formula & symmetry & case & functional & result & measured \\
\hline
Bi₂SF₄ & No. 160 & - & HSE06 with spin-orbit coupling & proportion of Rashba-type spin texture at the VB edge calculated with HSE06 100 % & - \\
Cd₃TeO₆ & No. 148 & (123̄2) surface plane & DFT-r2SCAN & surface formation energy 1.0 J m⁻² & - \\
Ba4La4AlTi7O21N3 & P1 & - & DFT-r2SCAN & ρ 6.18 g cm⁻³; ΔE vs. competing phases 15 meV per atom & - \\
GaSbSe & Pnma & - & r2SCAN+rVV10 & ρ 5.64 g cm⁻³; ΔE vs. competing phases 18 meV per atom; cohesive energy per atom 3.28 eV per atom & - \\
Sc₄SbTe₃ & No. 221 & - & DFT-r2SCAN & calculated bandgap energy 0.0 eV & - \\
Ba₆Ga₂O₃N₄ & No. 2 & - & r2SCAN with the gap of HSE06, with independent particles & film extinction coefficient at 193 nm 1.04; Re(ñ) of the film at 193 nm 2.14 & - \\
YMg₃Sb₅Se₆S₆ & No. 8 & - & r2SCANh & volume per atom 27 Å^3/atom & - \\
MgTa₄O₁₁ & No. 5 & (111̄) surface plane & DFT-r2SCAN & surface formation energy 1.2 J m⁻² & - \\
DyScRhAg & No. 216 & - & DFT-PBEsol & heat of formation -0.6 eV per atom & - \\
TiVO₄ & No. 65 & - & DFT-r2SCAN & calculated bandgap energy 0.0 eV & - \\
PdBi₄ & No. 123 & - & r2SCAN+rVV10 & volume per atom 28 Å^3/atom & - \\
GeO₂ & No. 60 & - & DFT-r2SCAN & heat of formation -1.8 eV per atom & GeO2 (phase not stated): formation enthalpy -580 kJ/mol (298 K) \\
VWSe₂S₂ & No. 187 & - & r2SCAN+U+rVV10, with HSE06's ε∞ & max. Gamma-point phonon frequency (incl. LO/TO splitting) 428 cm^-1; greatest of the three principal refractive indices 4.10 & - \\
ordered Mg₀.₂₅Cd₀.₇₅Te & No. 215 & - & full matrix elements in PBEsol, on HSE06's bands & full-matrix-element hole mobility 76 cm² V⁻¹ s⁻¹ & - \\
Lu₇BiMo₄O₂₄ & No. 3 & temperature: 300 & Boltzmann equation in the hybrid HSE06 & average lattice thermal conductivity at 300 K from the Boltzmann transport equation (HSE06) 1.39 W m⁻¹ K⁻¹; lowest principal lattice thermal conductivity (LTC) at 300 K from an HSE06 phonon BTE calculation 1.21 W m⁻¹ K⁻¹; ratio of κ_L along the most conductive direction to that along the least conductive at 300 K (Boltzmann transport, HSE06) 1.22; mode-averaged relative phonon linewidth ⟨Γ/ω⟩ (HSE06 + BTE, 300 K) 4.53 %; off-diagonal share of the lattice thermal conductivity at 300 K in an HSE06 BTE calculation 45.27 % & - \\
RbBa₂TiO₄F & No. 140 & (100) surface plane & DFT-r2SCAN & surface formation energy 0.7 J m⁻² & - \\